LaLuZrGa₂ (I4̄m2, No. 119) (external pressure of 8 GPa) was studied in DFT-r2SCAN (remark: without LO-TO splitting), where its top zone-centre optical mode equals 250 1/cm. Within DFT-r2SCAN, Na₂HgSiSe₄ (I4̄2m, No. 121) is found to have a mean atomic volume of 28 Å3/atom. Within r2SCAN+D3(BJ), ZrTi2Se6 (P-3m1) is found to have a heat of formation of -1.4 eV atom⁻¹. Within BEEF-vdW, Tl₂SrPbBr₆ (R3, No. 146) is found to have a heat of formation of -1.5 eV atom⁻¹. SrCa (R3̄m, No. 166) was studied in DFT-r2SCAN, where its intrinsic resistivity at 300 K equals 15 μΩ cm. LaCu₂Sn₃ (P6/mmm, No. 191) (fixed LaCu₂Ga₃ cell) was studied in DFT-r2SCAN, where its wavenumber of the lowest-lying optical phonon at the Brillouin zone centre (negative if imaginary) equals -78.38 1/cm. Within DFT-PBEsol, Hf₂TiCN₂ (I4/mmm, No. 139) (fixed Hf₂ZrCN₂ cell) is found to have a c-axis resistivity–mean free path product of 21.62 10⁻¹⁶ Ω m². CaOsRuO6 (P312) was studied in GW (G0W0@r2SCAN), where its calculated smallest direct gap equals 0.517 eV. Within DFT-r2SCAN, Sc₂CrN₃ (I4/mmm, No. 139) (fixed Sc₂TiN₃ cell) is found to have a DOS within ~0.2 eV of EF of 0.054 states/eV per atom, a spin polarisation near the Fermi level of 68.80 % and a highest spin moment of any atom of 2.598 Bohr magnetons. Within r2SCAN+rVV10, BN (Fmm2, No. 42) (under +3% shear between [100] and [010]) is found to have an E_strain of 0.299 meV per atom and a stress in shear of 0.359 GPa. Within PET-OMat-S (machine-learned potential), Ga₇AlN₄P₄ (P3m1, No. 156) is found to have a Hill shear modulus of 57.99 GPa, a Hill-averaged Young's modulus of 146.0 GPa, an elastic constant C11 of 173.5 GPa, an elastic constant C12 of 54.26 GPa, an elastic constant C13 of 58.88 GPa and an elastic constant C33 of 222.0 GPa. AgSc2AsSe2 (I-4m2) was studied in PBE0, where its calculated smallest direct gap equals 3.122 eV.